First-principles data

- V_O + S near the interface of m-HfO2(001) on amorphous SiO2, at a depth of 0.2 Å in monoclinic HfO2 from interface 1: HISS (remark: one site in one model; a metastable level in HSE06; the defect moves or rebonds away from this site; includes a wider rearrangement of the stack; the same calculation in HSE06 missed its lab check) transition level above valence band of monoclinic HfO2 (+2/+1) 3.54 eV, transition level above valence band of monoclinic HfO2 (+1/0) 2.56 eV